Simulation summary

Compound	Symmetry	Method	E_f [eV atom⁻¹]	measured
CrB-type VB	-	DFT (r2SCAN)	-0.92	formation enthalpy = -33.1 kcal/mol (298 K)
ZnAl3SiN5	P2221	DFT (r2SCAN)	-1.34	-
CaCdS2	No. 156	DFT (r2SCAN)	-1.53	-
Ho2Rh3Ge	R-3m	DFT (r2SCAN)	-0.98	-